Task: estimate the DD-PBE0 on HSE06 geometries result for the (Zn$_\text{In}$–N$_\text{O}$) defect complex in c-diindium trioxide (charge +3, spin 1/2, on the In site with 6 O at a mean 2.19 Å, about C1 symmetry, nucleus: In with 6 O at 2.11 to 2.36 Å, 3.43 Å from the atom with the most spin).
Answer: quadrupole coupling eQVzz/h of ¹¹⁵In 255 MHz and net spin on the atom (in its Voronoi cell) 0.005 electrons